Computed values

Formula  Symmetry  Functional  Result
Nb2NiSi2  C2/m  DFT (r2SCAN)  D$_{calc}$ 7.04 g cm⁻³; energy relative to competing phases 25 meV/atom; cohesive energy 6.11 eV per atom; N(E$_F$) 0.17 per eV per atom
monoclinic Cd$_3$Ga$_2$Te$_6$  C2, #5  hybrid DFT (HSE06)  calculated direct band gap 1.50 eV; calculated fundamental gap including spin–orbit effects 1.22 eV; D$_{calc}$ 5.55 g cm⁻³; energy relative to competing phases 19 meV/atom
monoclinic CuAlTeS  Cc, #9  r2SCANh  calculated energy band gap 2.50 eV
cubic TiPtZn$_2$  F$\bar{4}$3m, #216  DFT (r2SCAN)  formation enthalpy -0.60 eV per atom